Simulation summary

Q: What does r2SCAN+rVV10 give for an inhibitor layer of 1-hexyne (bound by BuCCH + H* → C6H11*) on amorphous SiO2 surface with an OH density of 4.1 nm⁻² (inhibitor coverage 0.7 nm⁻² (molecules), 1.45 nm² cell) (remark: one patch of a glass that a learned potential made; the slab has a lower form; this layer may not form)?
A: The highest occupied level of the slab (relative to vacuum) is -6.56 eV and the lowest unoccupied level of the slab (relative to vacuum) is -1.99 eV.

Task: estimate the r2SCAN+rVV10 result for F adsorbed on clean Si(100)-p(2×2) with tilted dimers, 6.8 atoms/nm² (A = 1.18 nm² per surface cell) (remark: this method missed its lab check on level shifts).
Answer: highest occupied level of the slab (relative to vacuum) -6.71 eV and lowest unoccupied level of the slab (relative to vacuum) -5.48 eV